Computed values

Task: estimate the ωB97X-D3(BJ) result for the gas-phase reaction Al(CH3CH(CH3)O)(CH3)2 + Si(OCH3)(OSiH3)3 → Al(CH3O)(CH3)2 + Si(OSiH3)3(OCH(CH3)2) (second reactant: a molecular model of a methoxy group; surface modeled: silica).
Answer: length of the reacting Al–O bond in the first reactant 1.70 Å, MBO of the reacting Al–O bond in reactant 1 1.14, first reactant's Hirshfeld charge on aluminum 0.61 e, length of the reacting Si–O bond in the second reactant 1.62 Å, Si-O Mayer BO (reacting bond, reactant 2) 1.24 and Hirshfeld stockholder charge on the Si atom where the second reactant reacts 0.6 e